First-principles data

r2SCAN run on Li2MgPbSe4 in I-4 (remark: without LO-TO splitting) finished: highest zone-center phonon = 341 cm-1
r2SCAN run on Fr2TiCl6 in Fm-3m finished: mean electronic relative permittivity = 2.993, long-wavelength refractive index (mean over directions) = 1.730, birefringence (extraordinary less ordinary index) = 0.000
HSE06 run on NiAs-type TiSe in P6_3/mmc, +2% equibiaxial strain in (11-20) finished: lowest optical phonon at the zone centre (negative if imaginary) = 168.3 cm⁻¹
PBEsol+DMFT run on RuPt3 in I4/mmm finished: largest lasting moment of a d shell in the paramagnet = 0.342 μB, largest instantaneous moment of a d shell = 1.632 μB, mass enhancement of the quasiparticles = 1.154
r2SCAN run on Cu2CoSiS4 in Pc (remark: not the ground state; without LO-TO splitting) finished: highest zone-center phonon = 502 cm-1
SevenNet-l3i5 (machine-learned potential) run on TiAg2Au in Fmmm (remark: doubtful: the cell and its end members may not have kept one structure) finished: energy of mixing from TiAu3 and TiAg3 in the I4/mmm structure = -18.63 meV/atom
PBEsol on HSE06 bands + SOC run on Ti2Pt2GeSi in R3m finished: hole mobility at 300 K (mean over directions) = 74.43 cm²/(V s), hole mobility at 300 K (in the basal plane) = 77.94 cm²/(V s), hole mobility at 300 K (along c) = 67.39 cm²/(V s)
r2SCAN run on In3AlN3P in P3m1 (remark: without LO-TO splitting) finished: highest zone-center phonon = 723 cm-1
r2SCAN+rVV10 run on Ga2Te2S3 in C2/m (remark: doubtful) finished: hole mass (harmonic mean over directions) = 0.227 m_e
HSE06 run on Gd3Te2Se in P-3m1 (remark: not the ground state) finished: transverse speed of sound in a polycrystal = 1.951 km/s, elastic Debye temperature = 213.6 K
PBEsol run on In5GaP5As in Pmm2 (remark: without LO-TO splitting) finished: highest zone-center phonon = 336 cm-1
r2SCAN run on KNa2MgH5 in Immm finished: formation energy = -0.3 eV/atom
rev-vdW-DF2 run on Na2TlTaSe4 in I-42m finished: formation energy = -0.9 eV/atom
r2SCAN run on YNi3Zn2 in P6/mmm, lattice fixed to that of YNi3Cu2 finished: magnetic moment = 0.0 μB/atom
HSE06 run on AgAlSe2 in P4_2/m finished: lowest optical phonon at the zone centre (negative if imaginary) = 36.63 cm⁻¹
LDA run on BaYAgS3 in Cmcm finished: bulk modulus = 63 GPa
PBEsol run on Cd4SSe3 in Pmn2_1, pressurized to 6 GPa (remark: without LO-TO splitting) finished: highest zone-center phonon = 310 cm-1
r2SCAN+SOC run on Pt5AuIn2 in I4/mmm finished: formation energy = -0.4 eV/atom
PBEsol run on BaHBrCl in Pm finished: bulk modulus = 30 GPa
HSEsol run on CoPdPt2Ni4Ge2Si2 in I4mm finished: volume = 12 Å³/atom
PBEsol run on Cd3HgSeTe3 in R3m finished: formation energy = -0.3 eV/atom
HSE06 run on AgCoZnGa in F-43m finished: lowest optical phonon at the zone centre (negative if imaginary) = 135.6 cm⁻¹
PET-OMAD-S (machine-learned potential) run on MgZn3Zr4Bi4 in I4mm finished: formation energy = -0.3 eV/atom
r2SCAN run on Pd2CuAu in P4/mmm finished: volume = 15 Å³/atom